Computed values

## BiMg4SbAs2O12 (Amm2, No. 38)
mBEEF results
volume per atom: 13 Å³/atom

## AlWSe2S2 (Cmmm, No. 65)
WC results
near-Fermi-level density of states (DOS, window half-width ≈ 0.4 eV): 0.559 states/eV per atom

## PdSrF6 (Fm-3m, No. 225)
HSEsol results
bulk modulus K: 54 GPa

## Zr3As4 (I-43d, No. 220)
rev-vdW-DF2 results
remark: doubtful: it includes the strain energy of another functional's geometry
ΔE_f: -1.0 eV atom⁻¹

## strontium hexafluorotitanate (R-3m, No. 166), -0.75% equibiaxial strain in (0001)
DFT-r2SCAN results
remark: without LO-TO splitting
highest Γ-point phonon frequency: 638 cm-1

## AlTlMn4 (Cmmm, No. 65)
HSEsol results
remark: without LO-TO splitting
highest Γ-point phonon frequency: 390 cm-1

## AlAuBa2O4 (P4/mmm, No. 123)
MACE-MPA-0 (machine-learned potential) results
C44: 31.93 GPa
Poisson's ratio (Hill): 0.306
polycrystalline longitudinal sound velocity: 4.533 km/s
S-wave velocity of the polycrystalline material: 2.399 km/s
θ_D from the mean sound velocity: 315.1 K

## Zn5CdSTe2Se3 (Cm, No. 8)
Stillinger-Weber (force field) results
bulk modulus K: 72 GPa

## BiBaCs (P4/nmm, No. 129)
DFT-r2SCAN results
volume per atom: 56 Å³/atom

## Ga2Na2OSe3 (C2, No. 5), under uniaxial strain of +1% in the [010] direction
PBEsol+D3 results
calculated VBM–CBM gap: 1.7 eV

## HfSn2SiO6 (R3, No. 146), -2% equibiaxial strain in (0001)
r2SCAN+rVV10 results
unit cell dimension a: 4.964 Å
c-axis length: 20.81 Å
D_calc: 6.058 g cm⁻³
mean nearest-neighbour (NN) spacing: 1.883 Å
shortest Sn nearest-neighbour distance: 2.121 Å
maximum first-shell bond length around tin: 2.125 Å

## NbCo4Al (F-43m)
MACE-MPA-0 (machine-learned potential) results
G_Hill: 69.44 GPa
modulus of elasticity (Hill average): 187.0 GPa
C11: 279.6 GPa
C12: 164.1 GPa
C44: 78.53 GPa
Poisson's ratio (Hill): 0.346

## WTi3C4 (R-3m, No. 166)
DFT-PBEsol results
ΔE_f: -0.7 eV atom⁻¹

## AlCoRuHf (F-43m, No. 216)
DFT (LDA) results
volume per atom: 14 Å³/atom

## Zn3CoN (P4/mmm)
r2SCAN+rVV10 results
near-Fermi-level density of states (DOS, window half-width ≈ 0.4 eV): 0.329 states/eV per atom
spin polarization near E_F: -21.92 %
highest spin magnetic moment among all atomic sites: 0.876 μ_B

## ZnAg2GeSe2Te2 (C2, No. 5)
HISS results
volume per atom: 27 Å³/atom